Computed values

With RPBE, we obtain for Cu transport along the Σ9 (221) symmetric [11̄0]-tilt grain boundary in face-centered cubic Rh (remark: the same calculation in r2SCAN missed its lab check) a solute segregation energy from the preferred site in bulk rhodium (negative for binding) of -0.11 eV.